DFT results

1. aqueous cleavage of the Zn-O bond of Zn(OH)(H2O)2-OIn(OH)2(H2O) (a cluster model of an oxide of In, Ga, Zn or Sn, such as IGZO or ITO) by oxalic acid, 3 additional explicit water molecules, 1 M etchant, pathway in which the metal first binds the incoming group: PBE0-D3(BJ)/SMD//B3LYP-D4 (remark: this method missed its lab check; no saddle was found, so a constrained structure stands in for it; includes the metal's uptake of water; the metal may hold too few waters; forms with a further bridge, which can be much lower, were left out) ΔG(TS3, Zn–O cleavage) vs. separated reactants at 25 °C -60.1 kJ mol⁻¹